DFT results

Formula & Space group & Theory & Bulk modulus B [GPa] \\
\hline
SrTiTeO$_{6}$ & P$\bar{3}$1c, trigonal & DFT (r2SCAN) & 103 \\
Y$_{7}$CuI$_{12}$ & R$\bar{3}$, rhombohedral & r²SCAN+rVV10 & 26 \\
Zr23S32 & P1 & DFT (r2SCAN) & 85 \\
HfRhGa$_{2}$ & I4mm, tetragonal & DFT (r2SCAN) & 156 \\
La$_{3}$Ni$_{3}$Zn & Cmcm, orthorhombic & DFT (r2SCAN) & 70 \\
dipotassium tetrabromozincate & P2$_{1}$/m, monoclinic & r²SCAN+rVV10 & 14 \\
GeIrSe & P2$_{1}$, monoclinic & r²SCAN+rVV10 & 153 \\
Pd6SnSb & P4/mmm & DFT-PBEsol & 178 \\
MgS2O7 & P212121 & DFT (r2SCAN) & 45 \\
HoGG & Ia$\bar{3}$d, cubic & DFT (r2SCAN) & 181 \\
NdTh2Pd2Si4 & C2/m & DFT (r2SCAN) & 120 \\
Cu$_{5}$Si$_{2}$ & C2/m, monoclinic & DFT (r2SCAN) & 157 \\
ThScGe4 & Amm2 & DFT (r2SCAN) & 90 \\
NaTlTe & P4/nmm, tetragonal & r²SCAN+rVV10 & 22 \\
ZnPdP$_{2}$O$_{7}$ & Imma, orthorhombic & DFT (r2SCAN) & 105 \\
Hf$_{3}$Sn & Cmcm, orthorhombic & r²SCAN+rVV10 & 124 \\
Y$_{12}$Ni$_{6}$Bi & Im$\bar{3}$, cubic & DFT (r2SCAN) & 59 \\
NiAlSi & F-43m & DFT (r2SCAN) & 154 \\
CrO2F2 & P21/c & r²SCAN+rVV10 & 21 \\
ordered Hg$_{0.25}$Cd$_{0.75}$Se & P$\bar{4}$m2, tetragonal & DFT-PBEsol & 52 \\
Bi$_{2}$O$_{2}$(SO$_{4}$) & P2$_{1}$/c, monoclinic & DFT (r2SCAN) & 39 \\
V$_{8}$Ga & I4/mmm, tetragonal & DFT (r2SCAN) & 153 \\
umangite (Cu$_{3}$Se$_{2}$) & - & DFT (r2SCAN) & 83 \\
SiTeS & P2$_{1}$/c, monoclinic & r²SCAN+rVV10 & 18 \\
Zr$_{8}$N$_{5}$ & P$\bar{4}$m2, tetragonal & DFT-PBEsol & 196 \\
Ba$_{3}$(BO$_{3}$)As & P6$_{3}$/mmc, hexagonal & DFT (r2SCAN) & 49 \\
BeSnAsP & Cc & r²SCAN+rVV10 & 75 \\
SrZr$_{4}$Se$_{8}$ & R$\bar{3}$m, rhombohedral & r²SCAN+rVV10 & 39 \\
TiCoNi$_{2}$ & P4/mmm, tetragonal & DFT (r2SCAN) & 207 \\
La$_{3}$Co$_{2}$Ga$_{3}$ & C2/m, monoclinic & DFT (r2SCAN) & 66 \\
Nb5Te4 & I4/m & r²SCAN+rVV10 & 95 \\
Ni$_{2}$Si$_{3}$ & Pnma, orthorhombic & DFT (r2SCAN) & 142 \\